Crystal	Space group	Case	Functional	Specific surface energy [J/m2]
lanthanum hafnium oxide pyrochlore	-	(111) slab	DFT-r2SCAN	1.20
Zr₃Co₈Al	R3m	(0001) slab	DFT-r2SCAN	2.22
Li2AgF4	C2/c	(001) surface	DFT-r2SCAN	0.31
Pb₅Bi₃	I4/mcm	(103) slab	r2SCAN+rVV10	0.48
BiScTe3	R3m	(11-20) surface	r2SCAN+rVV10	0.67
Th₃Pd₄	R3̄	(43̄1̄1) slab	r2SCAN+rVV10	1.49
TcFe₈	Fmmm	(113) slab	DFT-r2SCAN	2.62
PdAl₃	P2₁/m	(001) slab	DFT-r2SCAN	1.11
LaMg6Zn2	P4/mmm	(001) surface	DFT-r2SCAN	0.80
Hf2CuGe4	Cmcm	(101) surface	DFT-r2SCAN	1.52
Pd4AuB	C2/m	(001) surface	DFT-r2SCAN	1.49
Cu2In2TeS3	C2	(110) surface	DFT-r2SCAN	0.42
Ag₂ZnGeTeS₃	Cm	(221) slab	r2SCAN+rVV10	0.52
In₅As₃Se₃	Cm	(101) slab	DFT-r2SCAN	0.52
ZnAl₂	P3̄m1	(0001) slab	DFT-r2SCAN	0.80
LuRuO₄	P2₁/c	(101̄) slab	DFT-r2SCAN	1.24